At the PBEsol+SOC + Landauer transport level, the Cl-doped Σ9 (221)[11̄0] symmetric tilt grain boundary in bcc W (substituted for W, areal solute concentration 1.11 atoms/nm²) (remark: the same calculation in r2SCAN missed its lab check on pure metals' clean boundaries; may not be converged) shows an excess specific resistance relative to the clean boundary of 0.080 fΩ m², a resistance–area product (RA) of 2.02 fΩ m², a 1 − T̄ (T̄ = mean electron transmission probability) of 61.1 % and a Landauer conductance per unit cross-sectional area of 0.3027 ×10¹⁵ S/m².